DFT results

We ran r²SCAN+rVV10 on O1 Sb2 Yb4 (I4/mmm) and found that its shear modulus G is 40 GPa and its tensile modulus is 99 GPa.

When Re2NiRu (Cmcm) is calculated with r2SCAN, the shear modulus G is 171 GPa and the tensile modulus is 441 GPa.

We ran r2SCAN on thallium monochloride (Fm-3m) and found that its shear modulus G is 7 GPa and its tensile modulus is 18 GPa. Experimentally, TlCl (Pm-3m) has a shear modulus of 9 GPa and a Young's modulus of 24 GPa.

When Pb1 Se4 Tl2 Zr1 (C2/c) is calculated with r²SCAN+rVV10, the shear modulus G is 24 GPa and the tensile modulus is 60 GPa.

We ran r2SCAN on La1 Ni2 P2 (I4/mmm) and found that its shear modulus G is 50 GPa and its tensile modulus is 129 GPa.

When barium zirconium borate (P63/m) is calculated with r²SCAN+rVV10, the shear modulus G is 30 GPa and the tensile modulus is 82 GPa.

We ran r2SCAN on Ba2PdO3 (Immm) and found that its shear modulus G is 47 GPa and its tensile modulus is 122 GPa.

We ran r²SCAN+rVV10 on Ag2MnSe2 (P-3m1) and found that its shear modulus G is 18 GPa and its tensile modulus is 51 GPa.